Simulation summary

a collision-limit estimate on ωB97M-V//PBE0-D3(BJ) run on gas-phase reaction [AlH2Br]2 → 2 AlH2Br (remark: not checked against measurements) finished: log10 k_∞ (s⁻¹), upper bound, 200 °C = 4.1, log10 k_∞ (s⁻¹), upper bound, 300 °C = 6.4, log10 k_∞ (s⁻¹), upper bound, 400 °C = 8.0
a collision-limit estimate on ωB97M-V//PBE0-D3(BJ) run on gas-phase reaction GeH3(OH) → GeH2(OH) + H (remark: not checked against measurements) finished: log10 k_∞ (s⁻¹), upper bound, 200 °C = -21.0, log10 k_∞ (s⁻¹), upper bound, 300 °C = -14.4, log10 k_∞ (s⁻¹), upper bound, 400 °C = -9.7